Calculated properties

We ran HSE06 on the Mo–Si complex (Mo<sub>In</sub>–Si<sub>In</sub>) in c-indium oxide and found that its pair binding energy (Mo<sub>In</sub><sup>•••</sup> + Si<sub>In</sub><sup>•</sup> -> (Mo<sub>In</sub>-Si<sub>In</sub>)<sup>••••</sup>, energy cost of separating the pair) is -0.29 eV, its pair binding energy (Mo<sub>In</sub><sup>••</sup> + Si<sub>In</sub><sup>•</sup> -> (Mo<sub>In</sub>-Si<sub>In</sub>)<sup>•••</sup>, energy cost of separating the pair) is -0.05 eV and its pair binding energy (Mo<sub>In</sub><sup>•</sup> + Si<sub>In</sub><sup>•</sup> -> (Mo<sub>In</sub>-Si<sub>In</sub>)<sup>••</sup>, energy cost of separating the pair) is -0.01 eV.
When a Ni-for-Mg substitution in SrCaMgSbAs in Cmc2<sub>1</sub> is calculated with r2SCAN+rVV10 with HSE06 band edges, the transition level ε(0/+) measured from the VBM is 0.05 eV, the donor ionization energy (0/+) is 1.51 eV, the acceptor ionization energy (-/0) is 0.81 eV and the transition level ε(-/0) measured down from the CBM is 0.75 eV.
When the (0001) face of Ni<sub>2</sub>Fe<sub>3</sub>Sn(PO<sub>4</sub>)<sub>6</sub> in R3 (top layer Fe (out of FeO<sub>3</sub>), then Ni, 3 O (out of FeO<sub>3</sub>) and 3 O) is calculated with r2SCAN, the vacuum work function is 5.72 eV.
When Bi<sub>3</sub>GeS<sub>6</sub> in Cmc2<sub>1</sub> is calculated with r2SCAN+rVV10, the calculated E<sub>g</sub> (with SOC) is 0.00 eV.
When Sr3W2O9 in C2/c is calculated with r2SCAN, the calculated VBM–CBM gap is 3.31 eV.
We ran r2SCAN on AgPtF<sub>6</sub> in P-1 and found that its energy above hull (E<sub>hull</sub>) is 0.0 meV atom⁻¹, its cohesive energy E<sub>c</sub> is 3.21 eV atom⁻¹, its mass density is 6.35 g/cm3 and its E<sub>form</sub> (SOC) is -1.499 eV atom⁻¹.
When the Al–Sr complex (Al<sub>La</sub>–Sr<sub>La</sub>) in hexagonal lanthanum oxide is calculated with HSE06 (remark: the host may rearrange around Al_La–Sr_La(+1)), the net spin magnetic moment m<sub>s</sub> at defect charge +1 is 2 μB.
We ran r2SCAN on the (112) face of Ca<sub>4</sub>BiPO in I4mm (top layer half a layer of O, then Bi and, on the other side, top layer half a layer of O, then P) and found that its γ<sub>avg</sub> is 0.87 J/m2 and its mean tensile surface stress averaged over in-plane directions is 0.0 N/m.
We ran r2SCAN on the (110) face of cubic SrVO<sub>3</sub> (top layer half a layer of O, then SrVO) and found that its vacuum work function is 4.13 eV.
We ran r2SCAN on the (110) face of Mg<sub>2</sub>GeO<sub>4</sub> (magnesium orthogermanate) in Fd-3m (top layer half a layer of MgO<sub>2</sub>, then MgGeO<sub>2</sub>, from the bulk band edges) and found that its valence band maximum below the vacuum level is 7.90 eV.
We ran r2SCAN with HSE06 band edges on a F monovacancy in ErMoO<sub>4</sub>F in P2<sub>1</sub>/c (at the chemical potential limit most favorable to the defect) (remark: further charges may be stable) and found that its formation energy at the VBM for charge state +1 is -3.20 eV and its formation energy at the VBM for charge state 0 is 0.85 eV.
When Si at a substitutional site in orthorhombic black phosphorus is calculated with r2SCAN+rVV10 with HSE06 band edges, the acceptor ionization energy (-/0) is 0.02 eV and the transition level ε(-/0) measured down from the CBM is 0.38 eV.